Calculated properties

Q: What does PBEsol on r2SCAN geometries give for one impact of a neutral 50 eV Ne atom on clean (100) surface of silicon with buckled dimers in a p(2×2) arrangement (arriving at 90° to the surface plane, directed at a point 0.1 Å from the highest silicon atom, line of approach 0.10 Å from top Si and 1.82 Å from Si 1.4 Å down from the top, target at 0 K) (remark: not checked against measurements; the pseudopotentials make the closest collision's repulsion too low; the slab is thin for this impact; not converged with the k-mesh; one trajectory, not a mean)?
A: The E_final − E_initial (relaxed slab + outgoing species at rest vs. untouched slab + free projectile) is 7.59 eV.